{"formula": "orthorhombic TiNa₆Si₂O₉", "sg": "No. 36", "xc": "r2SCAN, static, by perturbation theory", "powder d_eff in the static limit [pm/V]": 0.71, "maximum static nonlinear optical coefficient d over all directions for parallel polarisations [pm/V]": 1.73}
{"formula": "rhombohedral Ti₂BiAgO₆", "sg": "No. 146", "xc": "r2SCAN, static, by perturbation theory", "powder d_eff in the static limit [pm/V]": 15.72, "maximum static nonlinear optical coefficient d over all directions for parallel polarisations [pm/V]": 28.00}